First-principles data

At the GGA-PBEsol level, As substituting for Si in LaCuSi in P63/mmc (1 in 8) shows a lattice parameter a of 4.197 angstrom, a cell length c of 8.153 angstrom, an average bond length at the dopant site (3 nearest neighbors) of 2.493 angstrom and a relative change in volume per atom of 0.025 %.